Simulation summary

trilithium bismuthide [R3m] by DFT-PBE → volume per atom 20.6 Å³ per atom
K2CuRhCl6 [P4/mnc] by HSEsol → theoretical VBM–CBM gap 1.72 eV
MnHAsO3 [P-1] by r2SCAN+U → net spin moment 0.00 Bohr magnetons per atom
YRuIrGa2 [P4/nmm], no spin by DFT-PBE → density ρ 9.52 g/cm³, cohesive energy (E_coh) 5.25 eV atom⁻¹, DOS at EF 0.72 per eV per atom